Simulation summary

At the B1WC level, FeAsP [P2/m] (using the RuAsP cell parameters) shows a calculated minimum direct band gap of 1.471 eV.
At the PET-MAD-S 1.6 (machine-learned potential) level, Sc5GeTe4 [I4/m] ([100]–[001] shear strain: +1.5%) shows a strain energy of 0.462 meV/atom and a shear stress component of 0.389 GPa.
According to GGA-PBEsol, Fe4NbV [F-43m] (using the VReFe4 cell parameters) (remark: doubtful) has a near-Fermi-level density of states (DOS, window half-width ≈ 0.2 eV) of 1.201 states/eV per atom, a spin polarization P close to the Fermi level of 5.35 %, a Hill-averaged shear modulus G_H of 133.3 GPa, a VRH-averaged elastic modulus E of 347.9 GPa, an elastic tensor component C11 of 456.0 GPa and an elastic tensor component C12 of 218.7 GPa.
According to DD-RSH-CAM, Ag3NbSeTe3 [R3m] (Cm order with 50% unlike pairs) has a calculated electronic band gap of 2.02 eV.
At the HSE06 hybrid DFT level, Hg2Cd2MgS5 [R3m] (under 6 GPa) shows a calculated electronic band gap of 1.59 eV.
At the HSE06 hybrid DFT level, GaNiLa2O6 [C2/m] (AFM stacking of FM (110) layers) (remark: doubtful: it includes the strain energy of another functional's geometry) shows a total energy relative to the FM-initialised calculation of -5.45 meV per Ni atom.
At the SCAN level, ScCrO4 [I41/amd] (no spin) shows a near-Fermi-level density of states (DOS, window half-width ≈ 0.4 eV) of 0.781 states/eV per atom.
According to PET-OMat-S (machine-learned potential), NiFe7 [Cmmm] has a bulk modulus K of 140 GPa.